Calculated properties

Compound; Case; Functional; Interatomic distance d_C–N from the defect C, averaged over 3 adjacent N atoms [Å]
β-Si3N4; C_Si-V_N associate, charge state 0, Cs symmetry; PBEsol at r2SCAN's lattice; 1.451